Crystal	Case	Method	Remark	Result
adjacent Nb-on-W and F-on-Se substitution pair in suspended monolayer 2H-WSe₂	-	r2SCAN+rVV10	such values missed their lab check	transition level above valence band (0/-1) 1.69 eV; transition level below conduction band (0/-1) 0.01 eV; transition level relative to the vacuum level (0/-1) -3.65 eV
w-aluminium nitride	Zn-for-Al substitution adjacent to a N monovacancy, net spin 0 μB at charge 0 and 1 μB at charge -1	HSE06 hybrid DFT	-	transition level above valence band (0/-1) 4.87 eV; transition level below conduction band (0/-1) 0.72 eV